DFT results

SrAg2SnSe3S (P1), (1 -1 1)-oriented surface, SeS termination above SrAg2Sn and, on the other side, 2 Se termination above SrAg2Sn | r²SCAN+rVV10 | surface energy γ̄ (mean of top and bottom surfaces): 0.36 J/m2 | mean tensile surface stress averaged over in-plane directions: 1.0 N/m